Simulation summary

r²SCAN+rVV10 gives a free-standing (110) slab of monoclinic (P21/c) Hf0.5Zr0.5O2 with 3 cation layers (Hf and Zr alternating from plane to plane, clean and uncapped) (remark: not checked against measurements; it may have no barrier to the lower form; only metastable) a polar displacement of the cations relative to the anions in the film's middle (in-plane magnitude) of 0.060 Å and a polar displacement of the cations relative to the anions in the film's middle (out-of-plane magnitude) of 0.065 Å.
ωB97M-V//r²SCAN+rVV10 predicts that the reaction InCl3(NH3)* + NH3(g) → InCl3(NH3)2* at a top In atom (originally bonded to 5 O) on bare bixbyite In2O3(111) surface (1.78 nm² slab cell) (remark: not checked against measurements; a state may be metastable) has a reaction energy of the ligand's uptake of -1.28 eV.
RPBE on r²SCAN geometries predicts that Pt on Ti's site in TiAl3 (I4/mmm) (rich limits set by the pure elements or spontaneous vacancies, ignoring other compounds) (remark: not checked against measurements) has a solution energy (Ti-rich, Pt from bulk Pt) of 0.09 eV and a solution energy (Al-rich, Pt from bulk Pt) of -1.46 eV.
rev-vdW-DF2//r²SCAN+rVV10 gives (1,3-cyclohexadiene)(p-cymene)ruthenium adsorbed on methylated amorphous SiO2 with 2.8 × 10¹⁴ Si-CH3/cm² and 1.4 × 10¹⁴ OH/cm² (SiOCH model) (in-plane cell area 1.45 nm²) (remark: not checked against measurements; one patch of a glass that a learned potential made; the slab may have a lower form) a molecular adsorption energy (negative if bound) of -0.79 eV.
HSE06 on r²SCAN geometries gives an O atom (bonded to 1 In and 2 Ga; 3.25 Å from the defect) at interstitial H (charge +1; as a hydroxyl; nearest metals Ga at 2.5 Å, Ga at 2.7 Å, In at 2.8 Å, Ga at 3.3 Å and Ga at 3.9 Å) in underdense amorphous InGaZnO4 of density 4.75 g/cm³ (remark: such values missed their lab check; a learned potential made the glass; includes a lasting rearrangement of the glass) a quadrupole coupling C_Q of ¹⁷O of 5.06 MHz.
RPBE//r²SCAN+rVV10 predicts that the reaction SiH2Cl2(g) → SiH2Cl* + Cl* (dissociative adsorption) at the two atoms of the upper terrace's last dimer (bare Si and bare Si) on otherwise H-passivated Si(001)-2×1 surface with rebonded SB steps (in-plane supercell area 4.73 nm²) (remark: r2SCAN+rVV10 missed its lab check on barriers) has an activation barrier (from the adsorbed state) of 0.05 eV, a transition-state energy (relative to the separated reactants) of 0.17 eV, a reverse barrier of 1.85 eV and an overall barrier (largest rise from any state to a later one) of 0.17 eV.
PBE0-D3(BJ) predicts that gaseous ZnMe(OSiMe3) has a Zn-C distance (centre to ligand) of 1.902 Å, a Zn-O distance (centre to ligand) of 1.755 Å, an intrinsic atomic orbital charge on the central Zn of 1.29 e and a Bader charge on the central Zn of 1.00 e.
r²SCAN ΔSCF on r²SCAN+rVV10 geometries predicts that a C atom (bonded to H, 2 C and Ni; one of 8 alike) of intact adsorbed NiCp2 on clean NiSi(010) (Pnma setting, b the shortest axis) (surface coverage 0.89 nm⁻²) (remark: not checked against measurements; the thin slab distorts; the surface is metastable, as it has a lower form; partly dissociated, with a bond stretched by over 18%; the hole is probably overscreened in this small cell; a charge-transfer final state, so the main line may lie higher) has a core-level C 1s binding-energy shift (relative to C bonded to 4 H in gaseous CH4, after adding the adsorbate-free surface's work function) of -1.47 eV and a final-state (screening) part of the C 1s shift (relative to C bonded to 4 H in gaseous CH4, after adding the adsorbate-free surface's work function) of -3.09 eV.